DFT results

When monoclinic Na2NiO3 (C2/m) (species: O2) is calculated with r2SCAN+U, the O2 release energy is 1.73 eV per molecule and the first-step weight loss due to O2 release is 5.2 %.
When monoclinic ZnAu2O4 (C2/c) (species: O2) is calculated with r2SCAN meta-GGA, the O2 release energy is 0.48 eV per molecule and the first-step weight loss due to O2 release is 9.2 %.